harmonic phonons in HSE06 (as a correction to r2SCAN's) run on SrScO4B (Pnma), element: Sr finished: lowest HSE06 optical phonon frequency at Γ (negative if imaginary) = 63 cm^-1, HSE06 highest zone-center phonon frequency without the non-analytical correction = 1398 cm^-1, lowest phonon frequency at cell-doubling wavevectors (HSE06, negative if imaginary) = 39 cm^-1, frequency of the most unstable phonon mode in HSE06 (negative, or 0 if all modes are stable) = 0 cm^-1, highest phonon wavenumber from the HSE06 hybrid functional = 1398 cm^-1, average vibrational frequency calculated with the HSE06 hybrid functional = 453 cm^-1
r2SCAN, from the optical spectrum run on SnBi2PbBa4O12 (R3) finished: intraband plasma frequency = 1.58 eV